DFT results

CCSD(T) with measured sublimation enthalpies gives the reaction Ru(PF3)5(g) + 5/2 O2(g) → Ru(s) + 5 POF3(g) a reaction enthalpy at 298 K of -13.20 eV.
ωB97M(2) with measured sublimation enthalpies predicts that the reaction Mo(CH2CHCH2)Cp(CO)2(g) + 8 H2O(g) → Mo(s) + 10 CO(g) + 13 H2(g) (remark: the same calculation in ωB97M-V missed its lab check) has a reaction enthalpy at 298 K of 10.40 eV.